Calculated properties

## CoZrHfAs, thin film exposing the (100) face, roughly 10 angstroms thick, using the ordered phase's crystallographic axes
PBEsol+DMFT results
theoretical band-gap energy: 0.0 eV

## SnZrSe4 (No. 31), 2D sheet, layer number N = 1
HSE06+D3(BJ) results
remark: doubtful: it includes the strain energy of another functional's geometry
enthalpy of formation: -0.8 eV atom⁻¹

## VTi7CN7 (No. 160)
TM results
electronic DOS in a window of about ±0.4 eV centered on the Fermi energy: 0.437 states/eV per atom

## BiIn2Pd8 (No. 123), neutral Bi_Pd center (site 1 of 3), simulation box of 33 atoms
DFT-HSE06 results
electronic DOS in a window of about ±0.4 eV centered on the Fermi energy: 0.239 states/eV per atom

## Pb3Mg2S4Se(11-20) slab (No. 166), thickness t = 8.0 Å
DFT-r2SCAN results
remark: doubtful: the cells may differ in a second way, such as a distortion that only some of them made, so their differences needn't come from the stated change
ionisation energy: 5.2 eV

## Sn4Au3Ba2As (No. 115), neutral As_Sn center (site 3 of 3), simulation box of 30 atoms
DFT (LDA) results
electronic DOS in a window of about ±0.4 eV centered on the Fermi energy: 0.394 states/eV per atom

## Pt2Zn4AlSi (P-6m2), (11-20) surface, 4.2 Å film
DFT-r2SCAN results
average nearest-neighbor distance ⟨d_NN⟩: 2.473 Å
slab thickness between the outermost nuclei: 2.478 Å
shortest interatomic distance d_min: 2.345 Å

## Cu4Ag3(010) slab (No. 8), thickness t = 6.9 Å
DFT-PBEsol results
γ_surf: 1.5 J m-2

## RuCrTa2 (No. 225), neutral V_Cr center, simulation box of 32 atoms
DFT-PBEsol results
electronic DOS in a window of about ±0.4 eV centered on the Fermi energy: 0.434 states/eV per atom

## MoAgLiO4(100) slab (No. 82), thickness t = 12.6 Å
HSEsol results
CBM depth below vacuum: 3.8 eV

## ThCr2Si2-type Co2LaSi2, neutral Si_Co center, 25-atom cell, chemical potentials of the pure elements
rMS-RPBEl results
remark: doubtful: it includes the strain energy of another functional's geometry
formation energy E_f: 1.0 eV

## Hf4SiP (No. 124)
DFT-r2SCAN results
length of lattice vector a: 6.444 Å
length of lattice vector c: 5.219 Å

## InAu4Sb (No. 216)
DFT-r2SCAN results
V/N: 21 Å³ per atom

## SnPd2U2(100) slab (No. 127), thickness t = 7.4 Å
DFT-PBEsol results
electronic DOS in a window of about ±0.2 eV centered on the Fermi energy: 2.910 states/eV per atom
spin polarisation near the Fermi level: 71.36 %
maximum local spin moment: 2.585 Bohr magnetons

## Ag3PSe4 (No. 31)
evGW0@r2SCAN results
theoretical band-gap energy: 1.4 eV

## AlTi4SiC2(11-20) slab (No. 187), thickness t = 7.6 Å
DFT-HSE06 results
E_vac − E_F: 3.2 eV

## Ni3Pd3Co4 (No. 8)
DFT-r2SCAN results
electronic DOS in a window of about ±0.4 eV centered on the Fermi energy: 0.971 states/eV per atom
spin polarisation near the Fermi level: -72.68 %
maximum local spin moment: 2.111 Bohr magnetons

## L12 SnPt3(111) slab (No. 221), thickness t = 11.6 Å
DFT-HSE06 results
E_vac − E_F: 5.3 eV

## GeTe (R-3m)
DFT-HSE06 results
electronic DOS in a window of about ±0.4 eV centered on the Fermi energy: 0.060 states/eV per atom

## MoCaSr2O6 (No. 14), Ag_Ca center, site fraction 1/4
RS-DDH results
theoretical energy separation between the highest filled and lowest empty states: 1.699 eV
cell spin magnetic moment: 1 Bohr magnetons
maximum local spin moment: 0.505 Bohr magnetons

## Ga3InSe3S, Zn_Ga center (next to 1 In, 1 S and 2 Se) in a sheet, site fraction 1/12
DFT-HSE06 results
remark: doubtful
CBM depth below vacuum: 5.2 eV

## β-GaS
RS-DDH results
theoretical largest E_g near the Fermi energy: 2.632 eV
theoretical energy separation between the highest filled and lowest empty states: 2.632 eV
measured: band gap 2.5 eV

## AlZnCu4(010) slab (No. 12), thickness t = 3.5 Å
DFT-HSE06 results
remark: doubtful: it includes the strain energy of another functional's geometry
γ_surf: 1.4 J m-2

## PdRh(11-20) slab (No. 156), thickness t = 5.4 Å
PET-OMat-S (machine-learned potential) results
γ_surf: 1.9 J m-2

## La2YIn3Te6 (C2/m), (010) surface, 13.3 Å film
DFT (LDA) results
ionisation energy: 4.0 eV

## Mo14NbTi (No. 65), neutral Nb_Mo center (site 1 of 6), 32-atom cell, chemical potentials of the pure elements
DFT-r2SCAN results
formation energy E_f: -0.3 eV

## Rh4MoZr5(101) slab (No. 123), thickness t = 12.9 Å
PET-OMAD-S (machine-learned potential) results
γ_surf: 2.3 J m-2

## SnAuMg2 (No. 123)
DFT-PBEsol results
enthalpy of formation: -0.4 eV atom⁻¹

## Y2Ge3(001) slab (No. 71), thickness t = 8.3 Å
BEEF-vdW results
E_vac − E_F: 2.6 eV

## Mg4AlNbO8 (F-43m), neutral Nb vacancy, 56-atom cell
SCAN+rVV10 results
cell spin magnetic moment: 5 Bohr magnetons
maximum local spin moment: 0.717 Bohr magnetons

## PtY2 (No. 62)
DFT-HSE06 results
remark: doubtful: it includes the strain energy of another functional's geometry
enthalpy of formation: -1.1 eV atom⁻¹

## Ge2SnN4 (No. 160)
SevenNet-0 (machine-learned potential) results
elastic tensor component C44: 77.99 GPa
highest Γ-point phonon frequency of the simulation cell: 761.6 cm-1
isotropic Poisson ratio (VRH): 0.298
Vickers hardness H_V from an empirical formula: 12.95 GPa
polycrystalline P-wave velocity: 6.701 km s⁻¹
transverse elastic wave velocity in the polycrystal: 3.597 km s⁻¹